Simulation summary

harmonic transition-state theory on r²SCAN+rVV10//rev-vdW-DF2 run on reaction Mo(CH2CHCH2)Cp(CO)2* → MoCp(CO)2* + CH2CHCH2* on Mo(321) precovered with 10.8 H per nm², 1.67 nm² cell (remark: the same calculation in rev-vdW-DF2 missed its lab check on clean surfaces' barriers; may be too fast, as any rise to the separated fragments isn't counted) finished: log10 γ (reaction probability per gas-phase collision with the surface, no blocking by the layer, 300 °C) = 0.0
harmonic transition-state theory on RPBE//rev-vdW-DF2 run on the reaction CH3CH(CH3)OH* → CH3C(CH3)OH* + H* on Rh(111) precovered with 1.9 (MeCp) per nm², 1.57 nm² cell (remark: any barrier to entering the layer is left out; may be too fast, as any rise to the separated fragments isn't counted) finished: log10 γ (reaction probability per gas-phase collision with the surface, no blocking by the layer, 300 °C) = -15.0
harmonic transition-state theory on r²SCAN+rVV10//rev-vdW-DF2 run on reaction SiH3N(CH3)2* → N(CH3)2* + SiH3* on Si-terminated PtSi(011) (axes b < a < c) precovered with 3.8 PF3 per nm², 1.58 nm² cell (remark: the same calculation in rev-vdW-DF2 missed its lab check on clean surfaces' barriers; the barrier may be far too high, as the path may not begin at the reactant's lowest pose; counts from the reactant's rearranged layer; the top may be too high, as its layer is in a higher form than the reactant's; any barrier to entering the layer is left out; may be too fast, as any rise to the separated fragments isn't counted) finished: log10 γ (reaction probability per gas-phase collision with the surface, no blocking by the layer, 300 °C) = -1.8
harmonic transition-state theory on optB88-vdW//rev-vdW-DF2 run on conversion of adsorbed CH3CH2OH to adsorbed CH3CH2O plus adsorbed hydrogen on Ru(0001) covered beforehand by 0.6 p-cymene per nm², 1.59 nm² cell, cymene: p-cymene (remark: the same calculation in rev-vdW-DF2 missed its lab check on clean surfaces' barriers; any barrier to entering the layer is left out) finished: log10 γ (reaction probability per gas-phase collision with the surface, no blocking by the layer, 300 °C) = -0.3
harmonic transition-state theory on optB88-vdW//rev-vdW-DF2 run on reaction TiCpCl3* → Ti(cyclo[CCHCHCHCH])Cl3* + H* on Al-terminated γ-TiAl(110) precovered with 17.5 Al per nm², 1.37 nm² cell (remark: the same calculation in rev-vdW-DF2 missed its lab check on clean surfaces' barriers; the barrier may be too low, as DFT didn't follow the whole path; the saddle is mainly another motion than the bond's breaking; may be too fast, as any rise to the separated fragments isn't counted) finished: reactive sticking coefficient at 300 °C (log10) = -3.9
harmonic transition-state theory on optB88-vdW//rev-vdW-DF2 run on reaction Al(CH3)2Cl* → Al(CH3)2* + Cl* on Al-terminated RuAl(100) precovered with 2.5 acac per nm², 1.61 nm² cell, acac: acetylacetonate (remark: the same calculation in rev-vdW-DF2 missed its lab check on clean surfaces' barriers; the saddle has no imaginary mode on a rigid slab; any barrier to entering the layer is left out; may be too fast, as any rise to the separated fragments isn't counted) finished: log10 γ (reaction probability per gas-phase collision with the surface, no blocking by the layer, 300 °C) = -0.2
harmonic transition-state theory on r²SCAN+rVV10//rev-vdW-DF2 run on reaction Cu(P(CH3)3)(acac)* → Cu(P(CH3)3)* + acac* on Al-terminated θ-CuAl2(001) precovered with 2.7 CH3CH(CH2)CH3 per nm², 1.83 nm² cell, acac: acetylacetonate (remark: the same calculation in rev-vdW-DF2 missed its lab check on clean surfaces' barriers; the layer rearranges into a higher form than its reference, and a lower one may exist; the search may have missed a lower arrangement of the layer; no saddle, as the path falls straight to the products; may be too fast, as any rise to the separated fragments isn't counted) finished: log10 γ (reaction probability per gas-phase collision with the surface, no blocking by the layer, 300 °C) = 0.0
harmonic transition-state theory on RPBE//rev-vdW-DF2 run on Al(CH3)2Cl* dissociation to Al(CH3)2* and Cl* on the Al/Ni-terminated NiAl(110) surface at a preadsorbed CH2CHCH2 coverage of 3.2 nm⁻², 0.94 nm² cell (remark: the saddle has no imaginary mode on a rigid slab; may be too fast, as any rise to the separated fragments isn't counted) finished: log10 γ (reaction probability per gas-phase collision with the surface, no blocking by the layer, 300 °C) = -17.3
harmonic transition-state theory on rev-vdW-DF2 run on reaction SiH3N(CH3)2* → N(CH3)2* + SiH3* on Si-terminated tetragonal MoSi2(112) precovered with 1.8 C6H6 per nm², 1.65 nm² cell (remark: this method missed its lab check on clean surfaces' barriers; the barrier may be too high, as the path starts above the reactants' lowest state; the surface itself rearranges; any barrier to entering the layer is left out; may be too fast, as any rise to the separated fragments isn't counted) finished: log10 γ (reaction probability per gas-phase collision with the surface, no blocking by the layer, 300 °C) = -8.0
harmonic transition-state theory on optB88-vdW//rev-vdW-DF2 run on AlH(CH3)2(ads) → AlH(CH3)(ads) + CH3(ads) on Al3Ta(110) (Al termination, I precoverage 5.7 nm⁻²), 1.4 nm² cell (remark: the same calculation in rev-vdW-DF2 missed its lab check on clean surfaces' barriers; the layer rearranges into a higher form than its reference, and a lower one may exist; any barrier to entering the layer is left out; only an estimate, as no saddle converged; further bonds break past the saddle) finished: log10 γ (reaction probability per gas-phase collision with the surface, no blocking by the layer, 300 °C) = 0.0
harmonic transition-state theory on r²SCAN+rVV10//rev-vdW-DF2 run on the reaction WCl6* → WCl5* + Cl* on Si-terminated tetragonal WSi2(112) precovered with 18.5 W per nm², 1.24 nm² cell (remark: the same calculation in rev-vdW-DF2 missed its lab check on clean surfaces' barriers; the layer is metastable; only an estimate, as no saddle converged) finished: reactive sticking coefficient at 300 °C (log10) = 0.0
harmonic transition-state theory on RPBE//rev-vdW-DF2 run on reaction HCl* → Cl* + H* on Si-terminated NiSi2(111) precovered with 5.2 Cl per nm², 1.15 nm² cell (remark: any barrier to entering the layer is left out) finished: log10 γ (reaction probability per gas-phase collision with the surface, no blocking by the layer, 300 °C) = -6.0
harmonic transition-state theory on optB88-vdW//rev-vdW-DF2 run on the reaction Ir(C2H4)2(Cp)* → Ir(C2H4)2* + (Cp)* on Ir(111) precovered with 5.6 NH per nm², 1.61 nm² cell (remark: the same calculation in rev-vdW-DF2 missed its lab check on clean surfaces' barriers; counts from the reactant's rearranged layer; the search may have missed a lower arrangement of the layer; a lower path, on which other bonds change too, may exist; the saddle is mainly another motion than the bond's breaking; may be too fast, as any rise to the separated fragments isn't counted) finished: log10 γ (reaction probability per gas-phase collision with the surface, no blocking by the layer, 300 °C) = -11.3
harmonic transition-state theory on optB88-vdW//rev-vdW-DF2 run on the reaction SiH2I2* → SiH2I* + I* on Si-terminated NbSi2(10-12) precovered with 16.3 F per nm², 1.53 nm² cell (remark: the same calculation in rev-vdW-DF2 missed its lab check on clean surfaces' barriers; the layer has a lower arrangement that the search missed; the surface itself rearranges; the layer rearranges into a higher form than its reference, and a lower one may exist; may include a further rebuilding of the surface; only an estimate, as no saddle converged) finished: log10 γ (reaction probability per gas-phase collision with the surface, no blocking by the layer, 300 °C) = -19.6
harmonic transition-state theory on rev-vdW-DF2 run on reaction NiCp(NO)* → Ni(cyclo[CCHCHCHCH])(NO)* + H* on Ni/Si-terminated NiSi(111) precovered with 5.2 Cl per nm², 1.16 nm² cell (remark: this method missed its lab check on clean surfaces' barriers; the barrier may be too high, as the path starts above the reactants' lowest state; the layer rearranges into a higher form than its reference, and a lower one may exist; the search may have missed a lower arrangement of the layer; may be too fast, as any rise to the separated fragments isn't counted) finished: log10 γ (reaction probability per gas-phase collision with the surface, no blocking by the layer, 300 °C) = -9.7
harmonic transition-state theory on RPBE//rev-vdW-DF2 run on cleavage of SiH3Cl* into SiH2Cl* + H* on a TaSi2(10-12) slab terminated by Si and pre-covered by 7.9 CH3O per nm², 1.53 nm² cell (remark: the layer has a lower arrangement that the search missed; the saddle has no imaginary mode on a rigid slab; the surface itself rearranges; the search may have missed a lower arrangement of the layer; may include a further rebuilding of the surface; any barrier to entering the layer is left out; the saddle is mainly another motion than the bond's breaking) finished: log10 γ (reaction probability per gas-phase collision with the surface, no blocking by the layer, 300 °C) = -14.6
harmonic transition-state theory on RPBE//rev-vdW-DF2 run on SiH2Cl2* → SiH2Cl* + Cl* step on Co/Si-terminated CoSi(100) carrying 3.2 preadsorbed N,N'-dimethylacetamidinate (Me-amd) ligands per nm², 1.56 nm² cell, Me-amd: N,N'-dimethylacetamidinate (remark: the layer has a lower arrangement that the search missed; any barrier to entering the layer is left out) finished: log10 γ (reaction probability per gas-phase collision with the surface, no blocking by the layer, 300 °C) = -24.4
harmonic transition-state theory on rev-vdW-DF2 run on reaction AlCpI2* → AlCpI* + I* on Al/Cu-terminated η2-CuAl(001) (axes b < c < a) (remark: this method missed its lab check on barriers; the barrier may be too low, as DFT didn't follow the whole path) finished: reactive sticking coefficient at 300 °C (log10) = 0.0
harmonic transition-state theory on optB88-vdW//rev-vdW-DF2 run on F elimination from adsorbed RhF6 to adsorbed RhF5 on Si-terminated RhSi(011) (MnP-type, lattice axes b < a < c) carrying 7.6 I/nm², 1.58 nm² cell (remark: the same calculation in rev-vdW-DF2 missed its lab check on clean surfaces' barriers; the layer rearranges into a higher form than its reference, and a lower one may exist; any barrier to entering the layer is left out; may be too fast, as any rise to the separated fragments isn't counted) finished: log10 γ (reaction probability per gas-phase collision with the surface, no blocking by the layer, 300 °C) = 0.0
harmonic transition-state theory on RPBE//rev-vdW-DF2 run on reaction SiH3N(CH3)2* → N(CH3)2* + SiH3* on Si-terminated CoSi2(111) precovered with 3.6 N(CH3)2 per nm², 1.12 nm² cell (remark: the barrier may be too high, as the path starts above the reactants' lowest state; the layer rearranges into a higher form than its reference, and a lower one may exist; the path may rise further; a lower path may have been missed; only an estimate, as no saddle converged; may be too fast, as any rise to the separated fragments isn't counted) finished: log10 γ (reaction probability per gas-phase collision with the surface, no blocking by the layer, 300 °C) = -30.8
harmonic transition-state theory on rev-vdW-DF2 run on SiI3CH3* → CH3* + SiI3* on the Si-terminated HfSi(210) surface (b < c < a) (remark: this method missed its lab check on barriers; it probably has a faster way to split; only an estimate, as no saddle converged) finished: reactive sticking coefficient at 300 °C (log10) = 0.0
harmonic transition-state theory on RPBE//rev-vdW-DF2 run on decomposition of Si3H8* to SiH3SiH2SiH2* + H* over silicon-terminated Mo3Si(110) with preadsorbed oxygen (17.0 atoms/nm²), 1.35 nm² cell (remark: the layer has a lower arrangement that the search missed; the surface itself rearranges; counts from the reactant's rearranged layer; the top may be too high, as its layer is in a higher form than the reactant's; the search may have missed a lower arrangement of the layer; may include a further rebuilding of the surface; a lower path, on which other bonds change too, may exist) finished: log10 γ (reaction probability per gas-phase collision with the surface, no blocking by the layer, 300 °C) = -19.9
harmonic transition-state theory on r²SCAN+rVV10//rev-vdW-DF2 run on the reaction Ti(CH3)Cl3* → Ti(CH3)Cl2* + Cl* on Si-terminated C54-TiSi2(111) precovered with 17.6 H per nm², 1.36 nm² cell (remark: the same calculation in rev-vdW-DF2 missed its lab check on clean surfaces' barriers; the layer has a lower arrangement that the search missed; the barrier may be far too high, as the path may not begin at the reactant's lowest pose; the saddle has no imaginary mode on a rigid slab; the surface itself rearranges; the search may have missed a lower arrangement of the layer; may include a further rebuilding of the surface; may be too fast, as any rise to the separated fragments isn't counted) finished: log10 γ (reaction probability per gas-phase collision with the surface, no blocking by the layer, 300 °C) = -8.8